| formula | symmetry | case | functional | vacancy-induced change in total magnetic moment [μB] |
|---|---|---|---|---|
| Li4SrSi2S2 | P-3m1 | neutral S vacancy | r2SCAN meta-GGA | 0.00 |